Simulation summary

| crystal | case | method | remark | theoretical mean energy of the third-lowest impurity band in the gap (above the valence band edge) [eV] | theoretical bottom of the third-lowest impurity band in the gap (above the valence band edge) [eV] | theoretical top of the third-lowest impurity band in the gap (above the valence band edge) [eV] | filling of the third-lowest impurity band in the gap [%] | share on Zn of the third-lowest impurity band in the gap [%] | share on Zn's neighbors of the third-lowest impurity band in the gap [%] |
|---|---|---|---|---|---|---|---|---|---|
| heavily Zn-doped 4H-SiC (P6_3mc) with 2.78% substitution on the C sublattice (1.3×10²¹ cm⁻³) | uncharged dopants in a regular array, each on a hexagonal site next to 4 silicon atoms, r2SCAN lattice as before doping, 3m symmetry at the dopant, SOC ignored | r²SCAN | not checked against measurements; another form is close in energy, and other methods may prefer it | 1.89 | 1.53 | 2.19 | 24 | 28 | 29 |